Computed values

Compound & Symmetry & Case & Method & Electronic density of states near the Fermi level (within about 0.2 eV) [states/eV per atom] \\
\hline
MnP-type WP & Pnma & - & DFT-LDA & 0.402 \\
MgSc2B6 & - & (10-10) film, about 14 Å thick ({11-20} on the underlying hexagonal axes), with Zr for the outermost Sc & DFT (r2SCAN) & 0.251 \\
orthorhombic Ge$_{3}$La$_{3}$Pd & Imm2 & (100) face, t$_{film}$ = 10.6 Å & BEEF-vdW & 0.745 \\
orthorhombic As$_{4}$Ga$_{5}$N & Imm2 & - & DFT-LDA & 0.021 \\
tetragonal AlAu$_{8}$ & I4/mmm & (101) face, t$_{film}$ = 10.8 Å & HSEsol & 0.286 \\
monoclinic C$_{5}$Ta$_{2}$Zr$_{4}$ & C2/m & (010) face, t$_{film}$ = 9.7 Å & MS0 & 0.580 \\
monoclinic Nb$_{2}$TaW$_{8}$ & C2/m & (001) face, t$_{film}$ = 6.9 Å & hybrid DFT (HSE06) & 0.683 \\
RuIrPd & P3m1 & (11-20) surface, 6.8 Å film & hybrid DFT (HSE06) & 0.718 \\